First-principles data

A freestanding [100]-oriented nanowire, 1.06 nm in diameter, of WSi2 [I4/mmm] (21-atom W7Si14 repeat unit) was studied in DFT (r2SCAN) (remark: not checked against measurements; magnetic here, unlike the bulk, perhaps spuriously), where its energy ΔE above the bulk crystalline phase (T = 0 K) equals 0.829 eV/atom and its excess energy per unit nominal surface area at 0 K equals 2.61 J m⁻². Within r²SCAN+rVV10, rock salt AlN with Mg on 8.33% of the cation sites and O on 8.33% of the anion sites (stress-free, one quasi-random Al44Mg4N44O4 cell) (remark: not checked against measurements) is found to have a cell parameter a of 4.052 Å. Within DFT (r2SCAN), an In atom (bonded to 6 O; 3.96 Å from the defect) at interstitial H (charge +1; as a hydroxyl; nearest metals In at 2.6 Å, In at 2.6 Å, Zn at 2.8 Å, Ga at 3.0 Å and Ga at 3.0 Å) in reduced-density amorphous InGaZnO4 (ρ = 5.53 g cm⁻³) (remark: not checked against measurements; a learned potential made the glass; without the cell's charged background, about 0.2 eV higher per unit of positive charge; with the core hole its sign may differ) is found to have an In 1s BE shift (initial state only) vs. mean In BE of the defect-free film of 0.43 eV and an initial-state contribution to the In 1s binding energy shift, referenced to the same atom with no defect present of 0.09 eV. TS(In(CH3)3 + H → In(CH2)(CH3)2 + H2, gas-phase abstraction) (doublet-state reaction) was studied in ωB97X-D3(BJ), where its d(C–H) of the breaking bond equals 1.36 Å, its Mayer bond order of the breaking C–H bond equals 0.46, its H–H distance of the bond being formed equals 0.95 Å and its Mayer bond index of the incipient H–H bond equals 0.49.